Calculated properties

| compound | system | functional | remark | adsorption energy ΔE_ads (exothermic negative) [eV] |
|---|---|---|---|---|
| Ni(acac)2 adsorbed on Ni/Si-terminated NiSi(111) precovered with 2.6 H per nm² | 1.54 nm² cell, acac: acetylacetonate | rev-vdW-DF2 | this method missed its lab check on clean surfaces | -2.00 |